Fe4CoAl (P4/mmm), (101) surface, 10.7 Å film | r2SCAN | vacuum work function 4.06 eV
Pt4Ni4Ga, (100) film, ~8 Å thick, indexed on the ordered crystal's axes, outermost Ni replaced by Fe | LDA | vacuum work function 4.59 eV
NiAlP, (110) film, ~12 Å thick, indexed on the ordered crystal's axes, outermost Al replaced by Ga | r2SCAN | vacuum work function 4.64 eV
ZrPd5In4 (#123), (1 1 0) slab, t_film = 9.4 Å | optB88-vdW | vacuum work function 4.23 eV
Pd2NiF8 (C2/m), (100) surface, 4.5 Å film | LDA+SOC (remark: not the ground state; doubtful) | vacuum work function 7.49 eV
ZrPtGe (Pnma), (001) surface, 15.3 Å film | mBEEF | vacuum work function 4.10 eV
Sc4Pt2CuZn (#166), (11-20) slab, t_film = 4.6 Å | HISS | vacuum work function 3.62 eV
ZrNbSb (#139), (0 0 1) slab, t_film = 14.9 Å | PBEsol | vacuum work function 3.42 eV
AgSeO3 (#11), sheet, 2 ML | LDA | vacuum work function 6.19 eV
MgTi2Ga2 (P4/mbm), (101) surface, 9.2 Å film | EV93 | vacuum work function 3.28 eV
MnGaB (#65), (1 1 0) slab, t_film = 8.3 Å | HSEsol | vacuum work function 4.50 eV
V2WB6 (P6/mmm), (10-10) surface, 9.0 Å film | PBEsol | vacuum work function 5.34 eV
Mg5YAg6 (#10), (0 0 1) slab, t_film = 7.1 Å | r²SCAN+D3(BJ)+SOC | vacuum work function 3.96 eV
LaNiBi (#216), (1 1 0) slab, t_film = 7.0 Å | BLYP | vacuum work function 3.25 eV
Cr2MnZnF8 (#12), (1 0 0) slab, t_film = 10.2 Å | r2SCAN (remark: not the ground state; doubtful) | vacuum work function 3.10 eV
RuZn3 (#139), (1 0 0) slab, t_film = 9.3 Å | r2SCAN | vacuum work function 4.48 eV
LaIrIn2 (Cmcm), (001) surface, 8.1 Å film | PBEsol | vacuum work function 3.81 eV
SnSb3Te6 (#8), sheet, 2 ML | HSE06+D3(BJ) | vacuum work function 4.97 eV
MgHfCuZn (#216), (1 1 0) slab, t_film = 9.0 Å | PBEsol | vacuum work function 4.25 eV
Zr6AlAs2, (10-10) film, ~13 Å thick, indexed on the ordered crystal's axes, outermost Zr replaced by Sc | HISS | vacuum work function 3.04 eV
FeB-type zirconium monogermanide, (0 0 1) slab, t_film = 5.4 Å | LDA | vacuum work function 4.35 eV
Ag4Al (#87), (1 1 0) slab, t_film = 13.5 Å | HSE06 | vacuum work function 3.98 eV
CoPtCu (P4mm), (110) surface, 7.6 Å film | r2SCAN | vacuum work function 4.91 eV
ZrTaAlC (P63mc), (10-10) surface, 13.7 Å film | PBEsol | vacuum work function 3.95 eV
UAsS (#129), (1 0 0) slab, t_film = 3.8 Å | r2SCAN (remark: doubtful) | vacuum work function 5.24 eV
LuCuIn (#189), (10-10) slab, t_film = 12.6 Å | BEEF-vdW | vacuum work function 3.68 eV
Zr2TiNi (P4mm), (110) surface, 4.4 Å film | AM05 | vacuum work function 3.15 eV
Au2Ag6Sb (#71), (0 1 0) slab, t_film = 17.4 Å | HSE06 | vacuum work function 3.97 eV
Ti3Ni3GeSi2, (10-10) film, ~10 Å thick, indexed on the ordered crystal's axes, outermost Si replaced by Pb | HISS | vacuum work function 3.93 eV
AuIn8 (#139), (1 0 1) slab, t_film = 8.2 Å | HSE06 | vacuum work function 3.91 eV
Ca3Mg4Y2, (0001) film, ~10 Å thick, indexed on the ordered crystal's axes, outermost Ca replaced by Na | PBEsol+SOC | vacuum work function 2.74 eV
La6NO5 (#12), (0 1 0) slab, t_film = 10.9 Å | HSE06 | vacuum work function 2.76 eV